Compound	System	Method	Remark	O K-edge absorption onset shift relative to the same atom without the defect [eV]	ΔE_centroid (O K-edge XAS, relative to the same atom without the defect) [eV]
amorphous InGaZnO4 cooled from the melt at 3 K/ps	O atom (neighbours Ga at 1.94 Å (which has 5 O), Zn at 2.01 Å (4 O), In at 2.06 Å (4 O); 2.79 Å from the defect) at an O vacancy (charge 0; the missing O was bonded to 1 Ga and 2 Zn; nearest metals Ga at 1.4 Å, Zn at 1.8 Å, Zn at 1.9 Å, Ga at 2.9 Å and Ga at 3.0 Å)	r2SCAN with a full core hole	such values missed their lab check; a learned potential made the glass	-0.85	0.30